Simulation summary

1. Sr2Rh3PtGa4 [P-4m2]: r²SCAN optical absorption per unit volume of a small spherical particle in water between 400 and 700 nm 21 μm²/μm³, optical absorption per unit volume of a small spherical particle in water between 700 and 1350 nm 4.7 μm²/μm³
2. Cu9Al2Ge [P4/mmm]: r²SCAN optical absorption per unit volume of a small spherical particle in water between 400 and 700 nm 25 μm²/μm³, optical absorption per unit volume of a small spherical particle in water between 700 and 1350 nm 2.1 μm²/μm³
3. Y8SnGe3Te4 [R-3m]: r2SCAN+rVV10 optical absorption per unit volume of a small spherical particle in water between 400 and 700 nm 14 μm²/μm³, optical absorption per unit volume of a small spherical particle in water between 700 and 1350 nm 5.5 μm²/μm³
4. ordered PdGe0.75Si0.25 [Pm]: r²SCAN optical absorption per unit volume of a small spherical particle in water between 400 and 700 nm 14 μm²/μm³, optical absorption per unit volume of a small spherical particle in water between 700 and 1350 nm 6.2 μm²/μm³